[DFT-PBEsol] ZrPt2Cu (I4/mmm), on the lattice of TiPt2Cu: phonon-limited basal-plane resistivity at 300 K = 10.33 μΩ cm, c-axis electron-phonon resistivity at 300 K = 4.428 μΩ cm, electron-phonon coupling strength λ = 0.157, electron mean free path λ (300 K) = 17.88 nm
[DFT-r2SCAN] Hf6N2O (P-31m), in the unit cell of Ti6N2O: phonon-limited basal-plane resistivity at 300 K = 45.70 μΩ cm, c-axis electron-phonon resistivity at 300 K = 31.00 μΩ cm, electron-phonon coupling strength λ = 0.658, electron mean free path λ (300 K) = 3.720 nm
[DFT-r2SCAN] Zr2PdPt3Al2 (P3m1), in the unit cell of Zr2PdNi3Al2: phonon-limited basal-plane resistivity at 300 K = 15.54 μΩ cm, c-axis electron-phonon resistivity at 300 K = 27.20 μΩ cm, electron-phonon coupling strength λ = 0.338, electron mean free path λ (300 K) = 7.594 nm
[DFT-r2SCAN] ordered Zr0.5Hf0.5NbN2 (P3m1): phonon-limited basal-plane resistivity at 300 K = 76.48 μΩ cm, c-axis electron-phonon resistivity at 300 K = 58.64 μΩ cm, electron-phonon coupling strength λ = 0.388, electron mean free path λ (300 K) = 4.352 nm
[DFT-PBEsol] Ru5Al (P-62m), in the unit cell of Cu5Al: phonon-limited basal-plane resistivity at 300 K = 27.03 μΩ cm, c-axis electron-phonon resistivity at 300 K = 31.94 μΩ cm, electron-phonon coupling strength λ = 0.642, electron mean free path λ (300 K) = 3.318 nm
[DFT-PBEsol] Co2Si3 (P-3m1): phonon-limited basal-plane resistivity at 300 K = 22.17 μΩ cm, c-axis electron-phonon resistivity at 300 K = 24.53 μΩ cm, electron-phonon coupling strength λ = 0.181, electron mean free path λ (300 K) = 12.99 nm
[DFT-r2SCAN] Pt2Cu3Al3 (P-62m), in the unit cell of Ni2Cu3Al3: phonon-limited basal-plane resistivity at 300 K = 8.800 μΩ cm, c-axis electron-phonon resistivity at 300 K = 11.29 μΩ cm, electron-phonon coupling strength λ = 0.285, electron mean free path λ (300 K) = 15.09 nm
[DFT-r2SCAN] LaRhZnGe2 (I-4m2): phonon-limited basal-plane resistivity at 300 K = 63.75 μΩ cm, c-axis electron-phonon resistivity at 300 K = 45.37 μΩ cm, electron-phonon coupling strength λ = 0.646, electron mean free path λ (300 K) = 3.550 nm
[DFT-r2SCAN] YAgSi (P63mc), on the lattice of YAgGe (remark: doubtful): phonon-limited basal-plane resistivity at 300 K = 38.81 μΩ cm, c-axis electron-phonon resistivity at 300 K = 127.7 μΩ cm, electron-phonon coupling strength λ = 0.105, electron mean free path λ (300 K) = 25.47 nm
[DFT-PBEsol] PtAl3 (P-3m1), in the unit cell of CuAl3: phonon-limited basal-plane resistivity at 300 K = 8.253 μΩ cm, c-axis electron-phonon resistivity at 300 K = 5.968 μΩ cm, electron-phonon coupling strength λ = 0.432, electron mean free path λ (300 K) = 12.67 nm
[DFT-r2SCAN] ZrPd2P2 (P-3m1): phonon-limited basal-plane resistivity at 300 K = 25.41 μΩ cm, c-axis electron-phonon resistivity at 300 K = 21.43 μΩ cm, electron-phonon coupling strength λ = 0.638, electron mean free path λ (300 K) = 4.047 nm
[DFT-r2SCAN] ordered Zr0.75Hf0.25Al2 (P3m1) (remark: doubtful): phonon-limited basal-plane resistivity at 300 K = 39.15 μΩ cm, c-axis electron-phonon resistivity at 300 K = 31.73 μΩ cm, electron-phonon coupling strength λ = 0.138, electron mean free path λ (300 K) = 12.89 nm